{"formula": "single copper adatom on copper (100) with iridium on a quarter of the top-layer lattice sites", "xc": "transition-state theory on PBEsol with r²SCAN+rVV10's prefactor", "remark": "not checked against measurements; the adatom is partly embedded, or the surface buckles under it; probably depends on the cell's size; the added element's arrangement is assumed; the prefactor is assumed, and may be tenfold off", "exchange rate per path with a surface atom at 25 °C [s⁻¹]": 0.60, "exchange rate per path with a surface atom at 100 °C [s⁻¹]": 220, "exchange rate per path with a surface atom at 250 °C [s⁻¹]": 190000, "exchange rate per path with a surface atom at 400 °C [s⁻¹]": 8.1e+06}